formula	symmetry	case	theory	remark	result
Ru	Fm3̄m, No. 225	[210] tensile deformation with full transverse and shear relaxation	r2SCAN	past the first instability in r2SCAN	strain energy at 20% tensile strain 456.3 meV per atom
a-In–Ga–Zn–O with cation ratio In:Ga:Zn = 5:1:3	-	In atom (with a share of the trapped electrons; neighbours O at 2.16, 2.20, 2.28 and 2.30 Å; nearest metal Zn at 2.80 Å; 1.94 Å from the defect) at an O vacancy (charge 0; the missing O was bonded to 2 In and 2 Zn; nearest metals Zn at 1.5 Å, In at 1.9 Å, In at 2.0 Å, Zn at 2.9 Å and Zn at 3.5 Å)	HSE06 ΔSCF on r2SCAN geometries	not checked against measurements; a learned potential made the glass; the structure isn't a minimum in HSE06	In 3d core-level binding energy shift relative to the In average in the defect-free film -0.18 eV
TiRu	Pm3̄m, No. 221	Zr diffusion by exchange with a vacancy, Zr on an Ru site next to an Ru vacancy, the lowest-energy complex having Zr shifted to Ti's site, μ limits set by elemental references or spontaneous vacancies, other phases excluded	r2SCAN	this method missed its lab check; a structure wasn't relaxed in its final electronic state; may not be converged with the cell's size; an upper bound; diffusion in real samples may be far faster	activation energy for diffusion including vacancy formation in the ruthenium-rich limit 6.70 eV; activation energy for diffusion including vacancy formation in the titanium-rich limit 5.00 eV
Si0.5Ge0.5(100)-(2×1), with one H on each dimer atom	-	C atom (in C2H5Zn; bonded to 2 H, C and Zn) of the adsorbed product of the step Si-H* + ZnEt2 → Si-ZnEt* + C2H6, coverage 0.82 per nm²	r2SCAN+rVV10	one random arrangement of the alloy; the product may have lower forms	smallest bonded C–H distance 1.09 Å; length of the longest carbon–hydrogen bond 1.10 Å; d(C–C) 1.53 Å; bond length d(C-Zn) 1.94 Å; Δz above the uppermost heavy atom of the adsorbate-free surface 3.6 Å
gas-phase ion-pair formation e⁻ + RhCp(vtms) → RhCp⁻ + SiMe3(vinyl)⁺ + e⁻	-	vtms: vinyltrimethylsilane	ωB97M-V//ωB97X-D3(BJ)	not checked against measurements	minimum energy thermochemically required for the reaction at 0 K 10.69 eV
β-Si3N4(0001) with 6.0 NH2 and 6.0 NH per nm²	-	band of the wag of NH2 bonded to Hf and Si (the 3rd highest in wavenumber of 3 such; one mode per cell) at the reacting site after the step N-H* + HfCl4 → N-HfCl3* + HCl, 1.5 nm² cell	rev-vdW-DF2	not checked against measurements; the product may have lower forms; less sure, as it couples to atoms that were held	out-of-plane IR intensity per cell 12 km/mol
TiZrPb₂O₆	R3m, No. 160	point defect Agᵢ	G0W0 from r2SCAN + r2SCAN relaxation energies	a lower state may be missing; less sure for a partly filled d or f shell; a charge may not be stable; the host's gap is unsure; not converged with the cell's size; not checked against measurements	(+2/+3) charge transition level above the VBM 0.85 eV; (+1/+2) charge transition level above the VBM 1.05 eV
Hf(NEtMe)4 adsorbed on hydroxylated β-Ga2O3(010), with 5.8 terminal OH and 5.8 bridging OH per nm²	-	molecular adsorption, coverage 0.49 nm⁻²	rev-vdW-DF2//r2SCAN+rVV10	not checked against measurements; at best metastable, as a reacted form is lower in r2SCAN+rVV10	adsorption energy (negative if bound) -1.05 eV
O vacancy with 2 N in place of 2 O beside it near the interface of Al2O3 on cation-terminated In0.5Ga0.5As(001)	-	0.1 Å inside In₀.₅Ga₀.₅As from interface 1, the cation-terminated top In₀.₅Ga₀.₅As (001) surface capped by Al₂O₃	TASK	one site in one model; shallow levels aren't counted	thermodynamically stable charge state for EF at the In₀.₅Ga₀.₅As valence band maximum 0.00 e; stable defect charge state at EF = EC of In₀.₅Ga₀.₅As -1 e
amorphous InGaZnO₄ quenched at 3 K/ps	-	O atom (bonded to 1 In, 1 Ga and 1 Zn; 2.85 Å from the defect) at an O vacancy (charge 0; the missing O was bonded to 1 In, 1 Ga and 1 Zn; nearest metals Ga at 1.6 Å, Zn at 1.6 Å, In at 1.9 Å, Ga at 3.5 Å and Ga at 3.6 Å)	LAK on r2SCAN geometries	such values missed their lab check; a learned potential made the glass	nuclear quadrupole coupling constant C_Q of ¹⁷O 4.85 MHz
near-interface C_O plus H in an a-HfO₂/a-In₃GaZn₂O₈ stack	-	d_int = 2.5 Å (in a-In₃GaZn₂O₈, from interface #1)	HISS	one site in one model; shallow levels aren't counted; the passivant doesn't stay bonded at the defect; includes a wider rearrangement of the stack; its depth differs with its charge	thermodynamically stable charge state with EF at the valence band maximum of amorphous In₃GaZn₂O₈ 7 e; stable charge state at the CBM of amorphous In₃GaZn₂O₈ 3 e
wurtzite GaN	P63mc	Ca on Ga's site next to Fe on Ga's site, in its lowest form at each charge	r2SCAN	not checked against measurements	V_rel (q = 0) 10.1 Å3; slope of the defect formation energy versus biaxial strain in the (001) plane (tensile positive) for charge state 0 -236 meV/%; minimum ∂E_form/∂ε over orientations, uniaxial tension along [100] with lateral relaxation, charge state 0 -89 meV/%; maximum ∂E_form/∂ε over orientations, uniaxial tension along [100] with lateral relaxation, charge state 0 -75 meV/%
Al,Si-codoped t-HfO₂ (P42/nmc) with 12.5% Al and 6.25% Si on the cation sublattice and 3.12% of O sites vacant for charge compensation	-	no applied stress, one SQS realization with cell contents Hf₂₆Al₄Si₂O₆₂	HSE06 on r2SCAN+rVV10 geometries	the same calculation in r2SCAN+rVV10 missed its lab check; the tetragonal cell is distorted, and is tetragonal only on average	relative energy (polar Pca2_1 phase = 0) -88.0 meV per formula unit
a shorted capacitor of wurtzite Al0.67Sc0.33N (0001) between Pt(111) electrodes	-	8 cation planes thick, ordered alloy with zigzag chains of the rarer cation, fcc Pt strained to fit the film, abrupt single-domain model, with Ti in place of the metal of the electrode's first plane at its top interface, at the top electrode	TASK on r2SCAN+rVV10 geometries	the same calculation in r2SCAN+rVV10 missed its lab check; an electrode reconstructed; includes any change in the interface's bonding	electron barrier with polarization pointing away from the electrode minus that with it pointing toward the electrode -0.49 eV
a single Zn adatom on bare β-Mo2N(001)	-	unreacted with the surface	PBEsol	the same calculation in r2SCAN+rVV10 missed its lab check	adatom adsorption energy vs. free atom, sign chosen so that positive means bound 1.78 eV
MgO	Fm-3m	vanadium (V, which isn't a vacancy) on Mg's site, charge +2, spin 1/2, about D4h symmetry, nucleus: Mg with 6 O at 2.06 to 2.13 Å, 3.01 Å from the atom with the most spin, mean of 4 alike	DD-PBE0 on HSE06 geometries	the isotropic part lacks core polarization	isotropic part of the ²⁵Mg hyperfine tensor -1.27 MHz; ²⁵Mg axial hyperfine parameter b (A∥ = a + 2b) -0.21 MHz